## Hg2MoO4 [P2/c]
r²SCAN+rVV10 results
effective hole mass m_h* along the direction of largest mass: 3.68 mₑ
splitting between the top two valence bands at the VBM: 0.20 eV
closest approach in energy of the next band to the lowest conduction band in the vicinity of the CBM: 0.85 eV
minimum splitting between the top two valence bands near the VBM: 0.05 eV